Simulation summary

V3B2 [P4/mbm] by DFT-HSE06 => DOS within ~0.4 eV of E_F 0.253 states/eV per atom
SrPt6Ga4 [P-6m2], substitutional Hg on the Ga site (9-fold site), 1 in 12 by DFT-r2SCAN => DOS within ~0.4 eV of E_F 0.324 states/eV per atom
NbMnRuIr(110) surface [F-43m], 6.5 Å film by PBEsol+DMFT => largest lasting magnetic moment of any d shell in the paramagnetic regime 3.957 μB, max. instantaneous d moment 4.060 μB
Ba2Pt6GaGe [R-3m], Rb substituting for Ba, 1 in 6 by DFT-r2SCAN => substitution energy 1.99 eV
Ag4In5 [C2/m], substitutional Ga on the In site (10-fold site), 1 in 15 by DFT-PBEsol => substitution energy -0.04 eV
ScZrP2 [R-3m], neutral Sc vacancy, 52-atom cell, from the pure elements by mBEEF (remark: doubtful: it includes the strain energy of another functional's geometry) => ΔE_f 3.88 eV
RbAu3Si [R3], substitutional As on the Si site, 1 in 7 by SevenNet-l3i5 (machine-learned potential) => substitution energy -0.01 eV
Sc4Hf4BiAs3 [I4mm] by DFT-HSE06 (remark: doubtful: it includes the strain energy of another functional's geometry) => energy of mixing ΔE_mix (reference states: ScHfBi and ScHfAs, both in space group P4/nmm) 33.85 meV per atom